Computed values

## CoNiAl2 [Pmma], (100) surface, 4.0 Å film
DFT (PBEsol) results
work function: 4.77 eV

## ruthenium germanide (RuGe) [Pm3̄m, cubic], (110)-oriented surface, 4.2 Å slab
r2SCAN+rVV10 results
remark: doubtful
work function: 4.74 eV

## FeCo₂ intermetallic, slab cut parallel to the (0001) plane, approx. thickness: 12 Å, orientation: {111} (parent cubic basis), substitution: Pt for outermost Co
RPBE results
work function: 4.93 eV

## cobalt gold silicide (CoAuSi₂) [Pmn2₁, orthorhombic], (100)-oriented surface, 3.5 Å slab
DFT (PBEsol) results
work function: 4.81 eV

## AlAs, (001) film, about 8 Å thick, with Sb for the outermost Al
DFT (r2SCAN) results
work function: 4.63 eV

## Hf2TiCN2 [Imm2], (010) surface, 9.0 Å film
WC results
work function: 2.72 eV

## Ti2CO [R-3m], (10-10) surface, 5.2 Å film
DFT (PBEsol) results
work function: 4.07 eV

## ordered BiSbS₁.₅Te₁.₅, Sn dopant on a Bi site in a sheet, substituted fraction x = 1/4
HSEsol results
remark: doubtful
work function: 5.29 eV